Simulation summary

Formula	System	Functional	Remark	Result
gas-phase reaction Al(CH3CH(CH2)CH3)2(dmap) → Al(CH3CH(CH2)CH3)(dmap) + CH3CH(CH2)CH3	dmap: 1-dimethylamino-2-propoxide	r2SCAN-D4//PBE0-D3(BJ)	not checked against measurements	molar reaction enthalpy at 298 K 314.8 kJ/mol
gas-phase reaction SiH3(NHtBu) → SiH3(NH2) + Me2C=CH2	-	ωB97M-V//PBE0-D3(BJ)	not checked against measurements	enthalpy change of the reaction at 298 K 63.1 kJ/mol; ΔG_r at 298 K and 1 bar 11 kJ/mol; ΔG_r at 500 K and 1 bar -25 kJ/mol; ΔG_r at 700 K and 1 bar -61 kJ/mol
gas-phase reaction SiH3Cl + H2O → SiH3(OH) + HCl	-	PBE0-D3(BJ)	-	enthalpy change of the reaction at 298 K 11.0 kJ/mol; entropy change of the reaction at 298 K and 1 bar 5 J/(mol K)
gas-phase reaction Al(EtCp)(CH3)2 → Al(cyclo[C(CH2)CHCHCHCH])(CH3)2 + CH3	-	optB88-vdW//PBE0-D3(BJ)	not checked against measurements	molar reaction enthalpy at 298 K 281.6 kJ/mol